Calculations on Al4 Ga1 N5 (#71) with GAM (remark: doubtful) yield a hole effective mass (harmonic mean over directions) of 0.697 m_e.

With DFT (PBEsol), we obtain for Ca2 Mo1 O8 W1 (#13) a hole effective mass (harmonic mean over directions) of 2.125 m_e.